First-principles data

Within r²SCAN+rVV10, UIBr2 (space group #63) is found to have an average Bader volume per U atom of 22.2 Å³, an average Bader volume per I atom of 43.4 Å³ and an average Bader volume per Br atom of 31.9 Å³. GaTa3N (space group #63) was studied in DFT-r2SCAN, where its elastic constant C11 equals 343 GPa, its elastic constant C12 equals 204 GPa, its elastic constant C13 equals 201 GPa, its elastic constant C22 equals 336 GPa, its elastic constant C23 equals 150 GPa and its elastic constant C33 equals 439 GPa.